Ag₂Zn₄Zr₃ (P3̄m1, trigonal) was studied in DFT (r2SCAN), where its color coordinate L* equals 77, its CIELAB red-green coordinate a* equals 2, its CIELAB b* equals 1 and its metric chroma C*_ab equals 2. Within DFT (r2SCAN), Cu₄Zn₄Zr (I4/mmm, tetragonal) is found to have a spectral extent of optical hyperbolicity of 0.00 eV and an average interband dielectric loss factor ε″ over the 800–2500 nm band of 36. Within r2SCAN+U shifted to the HSE06 gap, FFeO₃Te (P2₁/c, monoclinic) is found to have a refractive index along the b axis at 589 nm of 2.02, a refractive index at 589 nm nearly normal to the bc plane of 2.12 and a n(589 nm) at 4° from c of 2.19. Within DFT (r2SCAN), MoRh2 (Pnma) is found to have an average Bader charge of Mo of 0.88 e and an average Bader charge of Rh of -0.44 e.